Computed values

compound & method & remark & result \\
\hline
a-B$_{0.4}$C$_{0.24}$N$_{0.36}$:H (50 at.% H, ρ = 2.376 g/cm³) & r2SCAN+rVV10 & a learned potential made the glass; the glass is under strong stress & harmonic vibrational heat capacity per unit mass at 500 K 1.80 kJ/(kg K); harmonic vibrational heat capacity per unit mass at 600 K 2.09 kJ/(kg K) \\
amorphous hafnium tantalum oxide (Hf$_{0.89}$Ta$_{0.11}$O$_{2.055}$) & r2SCAN+rVV10 & a learned potential made the glass & minimum thermal conductivity at room temperature (Cahill-Pohl model) 0.90 W m⁻¹ K⁻¹; Cahill-Pohl minimum thermal conductivity at high temperature 0.99 W m⁻¹ K⁻¹; compressional wave velocity 4.68 km s⁻¹; shear-wave velocity V$_S$ 2.40 km s⁻¹ \\